{"compound": "gas-phase formation of WH₃(CH₃)₃ and SiH₃CH₃ from WH₂(CH₃)₄ and SiH₄ via ligand exchange", "method": "transition-state theory with Eckart tunneling on ωB97M-V//ωB97X-D3(BJ)", "remark": "not checked against measurements; part of the path wasn't followed, so the barrier may be higher", "log10(k∞/k_coll) at 100 °C": -11.8, "log10(k∞/k_coll) at 200 °C": -10.5, "log10(k∞/k_coll) at 300 °C": -9.6, "log10(k∞/k_coll) at 400 °C": -9.0}
{"compound": "amorphous oxide of In and Zn in the atomic ratio 1:5", "system": "Zn atom (bonded to 5 O at 1.96 to 2.23 Å), quenched structure 6, no defects", "method": "HSE06 on r2SCAN geometries", "remark": "such values missed their lab check; a learned potential made the glass; the sign means little, as η is near 1", "C_Q (e²qQ/h) of ⁶⁷Zn [MHz]": -20.5}
{"compound": "AlN(0001) with 3/4 ML of F (1 ML = one per top-layer Al atom)", "system": "O atom (bonded to 2 H, and to Al of the surface; donating 2 H bonds to F) of intact adsorbed H2O, surface coverage 1.00 nm⁻²", "method": "PBEsol ΔSCF on r2SCAN+rVV10 geometries", "remark": "its lab check passed, but had no case like this; the slab has an unscreened polarization field; the slab's own field lowers the top's lines by roughly 0.55 eV against the substrate's; a bond of the surface opens", "EB(O 1s) (adsorbate-free surface E_vac = 0, calibrated to one experimental line) [eV]": 540.39}
{"compound": "clean wurtzite ZnO(101̄0) slab", "system": "ordered monolayer of the carboxylic acid C12H24O3 (R-COOH → RCOO* + H*, R = 11-hydroxyundecyl, H* on a surface anion)", "method": "rev-vdW-DF2", "remark": "this kind of calculation missed its lab check", "surface coverage that minimizes the energy per molecule (out of 2.98, 3.98 and 4.47) [molecules/nm²]": 2.98}
{"compound": "amorphous InGaZnO₄ with an amorphous SiO₂ overlayer", "system": "O atom (bonded to 2 Ga at 1.85 to 1.86 Å and 1 In at 2.20 Å; 2.5 Å from the defect's centre; 2.4 Å into the amorphous InGaZnO4 from the interface) at an O vacancy with 2 N in place of 2 O beside it (charge +2; 1.1 Å into the amorphous InGaZnO4 from the interface) in a stack", "method": "r2SCAN ΔSCF on HSE06 geometries", "remark": "atoms' shifts narrowly missed their lab check; one small model of the interface; includes a wider rearrangement of the stack; an unsure alignment", "XPS binding-energy shift of O 1s from the same atom's defect-free value [eV]": 0.69}
{"compound": "MoO₂Br₂(ads) → MoO₂Br(ads) + Br(ads) on MoSi₂(112) (tetragonal, Si termination, O precoverage 12.1 nm⁻²)", "system": "supercell area of 1.24 nm²", "method": "harmonic transition-state theory on RPBE//rev-vdW-DF2", "remark": "the surface itself rearranges; the layer rearranges into a higher form than its reference, and a lower one may exist; the layer has a lower arrangement that the search missed; may include a further rebuilding of the surface", "300 °C reverse rate constant per site at unit coverages, log10(k/s⁻¹)": -13.9}
{"compound": "gaseous LaCl2(OSiMe3)", "system": "name: dichloro(trimethylsiloxo)lanthanum", "method": "r2SCAN-D4//ωB97X-D3(BJ)", "remark": "not checked against measurements", "IP_vert [eV]": 9.20, "adiabatic ionisation potential (AIP) [eV]": 8.67, "E(neutral) − E(anion) with both at the neutral equilibrium geometry [eV]": 1.10, "adiabatic electron affinity (AEA) [eV]": 1.20, "anion VDE [eV]": 1.35}
{"compound": "InAs:Sn (F-43m, N_Sn = 5.6×10²⁰ cm⁻³, 3.12% of As sites)", "system": "neutral dopants in a periodic supercell, lattice constants fixed at the undoped r2SCAN+rVV10 values, without SOC", "method": "r2SCAN", "remark": "the same calculation in HSE06 missed its lab check", "theoretical shift in bandgap energy from the undoped to the doped crystal (host-like band edges) [eV]": -0.095}